Calculated properties

- uncovered cubic TaN(100) in a distorted form, inhibitor layer of 3-hexyne (bound by hexyne → C6H9* + ½ H2), surface cell area 1.54 nm²: r2SCAN+rVV10 (remark: this method missed its lab check on layers' densities and losses; its electronic state is in doubt) areal density at saturation (limit: no sites left, or further molecules bound more than 1.5 eV less strongly than the first) 3.2 molecules per nm²